Within DFT (PBEsol), a neutral Tl vacancy in TlBiSe2 (R-3m) (28-atom cell) is found to have a mean outward relaxation of the nearest neighbours around the defect of 0.005 Å and a maximum host-atom displacement Δr_max of 0.070 Å. A neutral titanium vacancy (V(Ti)) in cubic perovskite SrTiO3 (calculated in a cell of 35 atoms) was studied in DFT (PBEsol), where its mean outward relaxation of the nearest neighbours around the defect equals 0.117 Å and its maximum host-atom displacement Δr_max equals 0.177 Å.